Computed values

TaNb [Pm-3m, #221] was studied in r²SCAN (remark: doubtful: it includes the strain energy of another functional's geometry), where its ΔE<sub>mix</sub> vs. Im-3m Nb and Im-3m Ta equals 2.272 meV atom⁻¹.
TaNb<sub>3</sub> [Fm-3m, #225] was studied in r²SCAN (remark: doubtful: it includes the strain energy of another functional's geometry), where its ΔE<sub>mix</sub> vs. Im-3m Nb and Im-3m Ta equals 0.959 meV atom⁻¹.